Simulation summary

Within r2SCAN on r2SCAN+rVV10 geometries, a C atom (in C4H12NOSi; bonded to 2 H, N and C; one of 2 alike) of the adsorbed product of the step O-SiH2(NEt2)* + N2O → O-SiH(NEt2)(OH)* + N2 (earlier: SiH2(NEt2)2 binds at O-H and loses NEt2 as HNEt2) on SiO2(101) (α-cristobalite, single SiOH: 4.9 nm⁻²) (coverage 0.61 per nm²) (remark: the product may have lower forms) is found to have a Bader charge on C in the ground state of 0.34 e, a net Bader charge of the core-ionized carbon atom, core-hole charge included of -0.74 e, a core-hole-induced increase in the adsorbate's Bader electron count (overestimates CT) of 0.07 and a difference between the highest and lowest initial-state C 1s shifts of like atoms of 0.27 eV.